Computed values

| compound | symmetry | system | method | remark | result |
|---|---|---|---|---|---|
| BuNH2 adsorbed on amorphous SiO2 with 2.1 OSiMe3 and 2.1 OH per nm² | - | molecular adsorption, coverage 0.69 nm⁻² | ωB97M-V//r2SCAN+rVV10 | not checked against measurements; distant slab atoms move, so it may depend on the cell's size; one small patch, and a learned potential made the glass; the surface is metastable, as it has a lower form | electronic adsorption energy ΔE_ads, exothermic negative -1.01 eV |
| a-InGaZnO4 | - | O atom (bonded to 2 Ga and 1 Zn; to 1 Ga and 3 Zn without the defect; 2.66 Å from the defect) at interstitial H (charge -1; as H on metal; nearest metals Ga at 1.6 Å, Zn at 1.7 Å, In at 2.9 Å, Zn at 3.0 Å and Zn at 3.5 Å) | DFT-r2SCAN | not checked against measurements; a learned potential made the glass; usually not the lowest form at this charge; includes a lasting rearrangement of the glass; without the cell's charged background, about 0.2 eV higher per unit of positive charge; with the core hole its sign may differ | initial-state O 1s core-level shift (CLS) from the mean O binding energy in the defect-free film 0.61 eV; O 1s BE shift (initial state only, same atom, defective minus pristine) 0.15 eV |
| gas-phase dissociative ionization e⁻ + AlCl2(hfac) → AlCl(hfac) + Cl⁺ + 2 e⁻ | - | hfac: hexafluoroacetylacetonato | B2GP-PLYP-D3(BJ)//ωB97X-D3(BJ) | not checked against measurements | thermochemical threshold at 0 K 17.43 eV |
| ceria | Fm-3m, no. 225 | CaF2-type, under pure shear stress on (111) along [11-2] | DFT-r2SCAN | - | frequency of the softest non-translational phonon mode in a small supercell under 17.5% shear strain (negative values denote imaginary modes) 0.39 THz |
| gallium nitride | - | Re-on-Ga substitution (Re_Ga) | r2SCAN with HSE06 band edges | such peaks were too low in GaN | free-to-bound emission peak (radiative hole capture, initial q = +1) 1.58 eV |
| clean W(110) surface | - | reaction Si(nBu)(OH)3 → C4H11O3Si* + H* (by C-H scission; Si(nBu)(OH)3 = butyltrihydroxysilane), 1.13 nm² supercell | r2SCAN+rVV10 | this method missed its lab check on barriers; crowded by its periodic images | energy of the transition state with respect to the separated reactants -1.36 eV |
| free-standing (100) film of 3 cation layers cut from body-centred tetragonal (P42/mnm) ZnO | - | Miller indices referred to a 5.5 × 5.5 × 3.3 Å cell, clean surface | r2SCAN+rVV10 | not checked against measurements; the k-mesh can miss a band edge | ionisation potential averaged over the two faces 5.74 eV; Eea averaged over the two sides 4.23 eV; theoretical electronic band gap (counting any surface states) 1.51 eV |
| H-covered Si(001)-2×1, with its top three layers of Ge | - | reaction H* + H* → H2(g) (recombinative desorption) with one atom from each of two neighbouring top atoms that aren't dimerised (GeH-H and GeH-H), 2.36 nm² surface cell | HSE06-D3(BJ)//r2SCAN+rVV10 | not checked against measurements | reaction energy to the separated products -0.02 eV; energy of reaction to the adsorbed products (desorption not included) -0.08 eV; desorption energy of the volatile product 0.06 eV |
| the gas-phase dissociative electron attachment e⁻ + CF3I → CF2I + F⁻ | - | - | B2GP-PLYP-D3(BJ)//ωB97X-D3(BJ) | not checked against measurements | thermochemical threshold at 0 K 1.66 eV |
| wz-AlN:Be,Sn with 12.5% Be and 12.5% Sn as percentages of all cation sites | - | cell and ions relaxed to zero stress, one Al36Be6Sn6N48 SQS cell, single ferroelectric domain | r2SCAN+rVV10 | not checked against measurements | elastic constant C11 370 GPa; elastic constant C12 130 GPa; elastic constant C13 107 GPa; elastic constant C33 344 GPa; elastic constant C44 108 GPa |
| Mo(110) surface with a 1/2 ML (2×1) oxygen overlayer in threefold sites | - | B atom (in BCl2; bonded to 2 Cl, and to O of the surface) of reacted BCl3 (split into BCl2 (on Mo and O) and Cl (on Mo)), coverage = 0.89/nm2 | RPBE ΔSCF on r2SCAN+rVV10 geometries | its lab check passed, but had no case like this; other products may be lower | binding energy Eb of the boron 1s level with respect to the Fermi energy after calibration to one experimental line 192.05 eV |
| bare NiAl(110) | - | surface Ni atom (bonded to 6 Al and 4 Ni, and to Br of the adsorbate; 0.2 Å below the adsorbate-free surface's top heavy atom; one of 2 alike) beside adsorbed atomic Br, coverage 1.08 per nm² | r2SCAN ΔSCF on r2SCAN+rVV10 geometries | its lab check passed, but had no case like this | binding energy Eb of the nickel 2p3/2 level with respect to the Fermi energy after calibration to one experimental line 852.49 eV; binding energy offset of the nickel 2p3/2 photoemission peak from the substrate's own peak -0.39 eV; initial-state contribution to the substrate-referenced nickel 2p3/2 binding-energy shift -0.33 eV; Ni 2p3/2 final-state shift vs. the substrate line -0.06 eV |